DFT results

Migration of the Ta_Hf–V_Hf pair in polar orthorhombic HfO2 (charge state -3) was studied in HSE06 hybrid DFT (remark: this method missed its lab check), where its energy barrier to migration along [0 0 1] equals 2.79 eV. Migration of the In_Al–V_Al pair in AlN (aluminum nitride) (charge state -3) was studied in RPA+ on HSE06's orbitals (remark: this method missed its lab check), where its migration barrier in the (0 0 1) plane equals 2.36 eV. Within RPA+ on HSE06's orbitals, diffusion of interstitial aluminum in 3C-SiC (charge state +3) (remark: this method missed its lab check) is found to have a migration energy for three-dimensional diffusion of 3.08 eV. Diffusion of interstitial ruthenium in zinc-blende BN (charge state +2) was studied in CCSD(T) embedded in RPA+ (remark: this method missed its lab check), where its migration energy for three-dimensional diffusion equals 3.88 eV.